Computed values

PBEsol+D3 gives a neutral N interstitial in GaAl2BN4 (Aem2) (32-atom cell, from the pure elements) (remark: doubtful: it includes the strain energy of another functional's geometry) a formation energy of 3.58 eV.
DFT-PBEsol predicts that the (110) surface of zinc blende InAs (12.9 Å film) has a surface formation energy of 0.54 J/m². Experimentally, the (110) surface of InAs (F-43m) has a surface energy of 0.43 J/m² (single crystal, (110) face, indentation).
DFT-PBEsol gives the (001) surface of orthorhombic CaCl2 (Pnnm) (6.2 Å film) a conduction band minimum below the vacuum level of 1.74 eV.
PBE+D3(BJ) gives SnPtS₂Te₂ (P3m1) a near-Fermi-level density of states (DOS, window half-width ≈ 0.4 eV) of 0.376 states/eV per atom.
DFT-PBE predicts that the (100) surface of Ga₂Al₃P₂As₃ (Imm2) (6.0 Å film) has an ionization potential (IP) of 5.35 eV.
DFT-PBE predicts that rock-salt SrS (Fm-3m) has a lattice constant a of 6.062 Å, a D_calc of 3.569 g/cc, an average nearest-neighbor distance of 3.031 Å and an average nearest-neighbor distance around S (CN = 6) of 3.031 Å. As measured, it has a = 6.02 Å (cubic) and a density of 3.643 g/cm³.
DFT-PBE gives the (112̄0) surface of TiNbRu₄Al₂ (R3̄m) (10.7 Å film) (remark: doubtful: it includes the strain energy of another functional's geometry) a surface formation energy of 2.42 J/m².
optB88-vdW predicts that the (111) surface of face-centered cubic Pd (11.4 Å film) (remark: doubtful: it includes the strain energy of another functional's geometry) has a surface formation energy of 1.59 J/m². In the lab, Pd (fcc, Fm-3m) shows a mean surface energy of 2.1 J/m².
MACE-MPA-0 (machine-learned potential) predicts that the (001) surface of Au (Fm-3m) (12.5 Å film) has a surface formation energy of 0.88 J/m². In experiments on Au (Fm-3m), the mean surface energy is 1.39 J/m² (at the melting point).
DFT-PBE gives the neutral Sb(Al) defect (site 2 of 4) in Al₆As₃SbP₂ (Cm) (36-atom cell, from the pure elements) (remark: doubtful: it includes the strain energy of another functional's geometry) a formation energy of 2.65 eV.
DFT-PBEsol gives Mn2IrPt (C2/m) (remark: not the ground state) a net spin moment of 0.75 μ_B/atom.
PBE+D3(BJ) predicts that the neutral V(Sn) defect in SnPtTe₄ (P2/m) (24-atom cell) has a near-Fermi-level density of states (DOS, window half-width ≈ 0.4 eV) of 0.435 states/eV per atom.
DFT-HSE06 predicts that quartz-type GeO₂ has a calculated minimum direct energy gap of 4.973 eV. Experiment gives GeO2 (P3121) a band gap of 6.6 eV (hexagonal, quartz type).
DFT-PBE gives zinc blende GaP a lattice constant a of 5.502 Å, a D_calc of 4.015 g/cc, an average nearest-neighbor distance of 2.383 Å and a shortest interatomic distance of 2.383 Å. As measured, GaP (F-43m) has a = 5.45 Å (300 K) and a density of 4.13 g/cm³ (zincblende, 300 K).
PET-MAD-S 1.6+D3(BJ) (machine-learned potential) predicts that HfTi₂Si₃C₆ (Cm) has a polycrystalline shear wave velocity of 4.151 km s⁻¹ and a θ_D from the mean sound velocity of 603.1 K.
DFT-PBEsol predicts that a rubidium atom occupying a potassium lattice site (6-fold site) in GaK3O3 (C2/m) (1 out of 12) has a calculated width of the largest electronic gap close to E_F of 2.784 eV and a calculated occupied-unoccupied gap of 2.784 eV.
PET-OMat-S (machine-learned potential) predicts that a neutral H interstitial in rutile TiO2 (P42/mnm) (24-atom cell, Ti-rich) has a formation energy of 0.02 eV.
DFT-r2SCAN gives the (110) surface of Ti₂ZrCN₂ (I4mm) (8.7 Å film) a calculated electronic band gap of 0.00 eV.
r²SCAN+D3(BJ) predicts that a two-dimensional (2D) nanosheet of Zr₂TiSe₆ (C2/m) (1 layer) has a calculated electronic band gap of 0.40 eV.
DFT-PBEsol gives Ru7Au (Pmm2) (far pair) a near-Fermi-level density of states (DOS, window half-width ≈ 0.4 eV) of 1.021 states/eV per atom and a pair interaction energy (negative = attractive) of 0.246 eV.
DFT-PBE predicts that the (112̄0) surface of CdInAlO₄ (R3m) (5.0 Å film) has a surface formation energy of 0.90 J/m².
DFT-PBE gives the (010) surface of MgZn₃O₄ (Amm2) (4.0 Å film) a surface formation energy of 2.60 J/m².
DFT-PBEsol gives SrEuSi₃Ge (Imm2) an average nearest-neighbor distance around Si (CN = 3) of 2.393 Å.
r²SCAN+D3(BJ) gives SnCuO2 (P4mm) a near-Fermi-level density of states (DOS, window half-width ≈ 0.2 eV) of 0.353 states/eV per atom and an average Fermi velocity of 3.885 10⁵ m/s.